Simulation summary

## α-cristobalite SiO2(101) with 4.9 single silanols per nm², band of the bend of OH bonded to Hf and Si (one mode per cell) at the reacting site before the step O-HfI3* + H2O → O-HfI2(OH)* + HI (earlier: HfI4 binds at O-H and loses I as HI), 1.6 nm² cell
rev-vdW-DF2 results
remark: not checked against measurements
IIR per cell (E ⊥ surface): 100 km/mol

## Si(100)-(2×1):H with one H bonded to each Si of every dimer, band of the bend of CH bonded to two C (the 6th highest in wavenumber of 7 such; one mode per cell) at the reacting site after the step Si-H* + CoCp2 → Si-C5H5* + CoH(C5H5), 1.2 nm² cell
PBEsol results
remark: not checked against measurements; the product may have lower forms; rough, from few k-points
in-plane IR intensity per cell (x + y): 7.6 km/mol